Calculated properties

compound  experiment  functional  remark  result
Sm contact to GaN(0001)  -  r²SCAN with HSE06 band edges  this method failed its lab check; 4f levels left out  n-type barrier height 1.20 eV; p-type barrier height 1.95 eV
R-3m Sb(0001) on Pnma LaFeO3(110)  -  r²SCAN+rVV10 with HSE06 band edges  this method failed a lab check: a barrier's change between two metals on one substrate  n-type barrier height 1.23 eV; p-type barrier height 2.43 eV
GaP with an amorphous SrO overlayer  -  r²SCAN with hybrid band edges  a learned potential made the glass; this method failed its lab check  conduction-band edge of SrO above that of GaP 0.47 eV; valence-band edge of GaP above that of SrO 1.418 eV
Pm-3m TiRe(100) on R-3m LaCuO2(01-12)  -  r²SCAN+rVV10 with HSE06 band edges  this method failed a lab check: a barrier's change between two metals on one substrate  n-type barrier height 1.63 eV; p-type barrier height 2.19 eV
PdGa contact to diamond(110)  -  r²SCAN with HSE06 band edges  this method failed its lab check  n-type barrier height 4.15 eV; p-type barrier height 1.15 eV
film of Cr(110) on A-type sesquioxide-structured La2O3(0001)  -  r²SCAN+rVV10 with HSE06 band edges  -  n-type barrier height 0.83 eV
NiSi contact to Si(001)  NiSi on Si: Schottky barrier for electrons 0.67 eV (n-type, low doping), Schottky barrier for holes 0.4 eV (p-type Si, infrared detector diode)  r²SCAN with HSE06 band edges  this method failed its lab check  n-type barrier height 0.57 eV; p-type barrier height 0.55 eV
Zr2Rh on Ge(111)  -  r²SCAN with HSE06 band edges  this method failed its lab check  n-type barrier height 0.48 eV; p-type barrier height 0.17 eV
Pd(001) on LaPO4(010) (monazite structure)  -  r²SCAN+rVV10 with HSE06 band edges  -  n-type barrier height 4.11 eV
Ta2Co contact to AlGaN2(0001)  -  r²SCAN with HSE06 band edges  this method failed its lab check  n-type barrier height 0.75 eV; p-type barrier height 3.44 eV
tetragonal Rb2HgO2(001) contacted by tetragonal Ti5Si4(001)  -  r²SCAN+rVV10 with HSE06 band edges  this method failed a lab check: a barrier's change between two metals on one substrate  n-type barrier height 0.52 eV; p-type barrier height 2.87 eV
Zr3Si2 on Si(111), with segregated Al  -  r²SCAN with HSE06 band edges  this method failed its lab check  n-type barrier height 0.19 eV; p-type barrier height 0.93 eV
ε-GaSe(0001) contacted by hexagonal Ti(0001)  -  r²SCAN+rVV10 with HSE06 band edges  this method failed a lab check: a barrier's change between two metals on one substrate  n-type barrier height 1.71 eV; p-type barrier height 0.07 eV
Pm-3m Sc3InN(100) on P4/nmm LaOCl(001)  -  r²SCAN+rVV10 with HSE06 band edges  this method failed a lab check: a barrier's change between two metals on one substrate  n-type barrier height 0.62 eV; p-type barrier height 4.98 eV
I-43d Y2C3(110) on Ia-3 Mg3P2(110)  -  r²SCAN+rVV10 with HSE06 band edges  this method failed a lab check: a barrier's change between two metals on one substrate  n-type barrier height -0.04 eV; p-type barrier height 2.27 eV
orthorhombic GeAsSe(001) contacted by cubic TiW(100) [bcc (100)]  -  r²SCAN+rVV10 with HSE06 band edges  this method failed a lab check: a barrier's change between two metals on one substrate  n-type barrier height 1.32 eV; p-type barrier height 0.96 eV